- Hf(MeCp)2Me(OMe) adsorbed on amorphous SiO2 with 4.1 F per nm², coverage 0.69 per nm², intact: ωB97M-V//r2SCAN+rVV10 (remark: not checked against measurements; partly dissociated, with a bond stretched by over 18%; one small patch, and a learned potential made the glass; the surface is metastable, as it has a lower form) adsorbate binding energy Eb (more negative = stronger binding) -1.01 eV